Computed values

At the r²SCAN level, the H–Hf complex (H_i–Hf_La) in A-La2O3 (charge 0, at a 4-fold site of O, Cs symmetry, local vibrational mode: the highest of 5) shows a harmonic wavenumber of 1083 cm-1, a harmonic wavenumber (70-site cell, one k-point) of 1082 cm-1 and a harmonic wavenumber (D in place of the defect's H) of 781 cm-1.